When the (010) face of NaO [Immm] (19.4 Å film) is calculated with HSE06, the ionization potential (IP) is 4.8 eV.
When the (010) face of CdSSeZn [Pm] (6.0 Å film) is calculated with PBEsol, the ionization potential (IP) is 6.0 eV.
When the (100) face of B2Ba2CoO6 [C2/m] (12.5 Å film) is calculated with r2SCAN+rVV10 (remark: not the ground state), the ionization potential (IP) is 3.3 eV.
When an atomically thin sheet of Bi2Se2Te [R3m] (1 layer) is calculated with LDA (remark: doubtful), the ionization potential (IP) is 5.6 eV.